Simulation summary

Within r2SCAN+D3(BJ), a neutral S vacancy (site 1 of 3) in Hf3TiS8 in P2/m (24-atom cell, from the pure elements) is found to have an E$_f$ of 3.47 eV.
The (100) surface plane of AlB$_2$N$_3$ in No. 119 (8.1 Å film) was studied in HSE06@PBE, where its calculated minimum direct energy gap equals 2.812 eV.
The (010) surface plane of m-zirconium oxide (10.4 Å film) was studied in GGA-PBE (remark: doubtful: it includes the strain energy of another functional's geometry), where its E$_{surf}$ equals 2.28 J/m². When ZrO2 (monoclinic, P21/c) is measured, the mean surface energy is 3.4 J/m² (surface enthalpy, anhydrous surface, averaged over facets, calorimetry on nanoparticles).
The (110) surface plane of magnesia (14.9 Å film) was studied in LDA, where its calculated minimum direct energy gap equals 2.147 eV. When bulk MgO (rock salt, Fm-3m) is measured, the band gap is 7.7 eV.